{"compound": "GaAl3N4", "space_group": "Cc", "system": "neutral Al vacancy (site 2 of 3), 32-atom cell", "method": "r2SCAN meta-GGA", "remark": "doubtful", "net spin magnetization integrated over the cell [μ_B]": 3}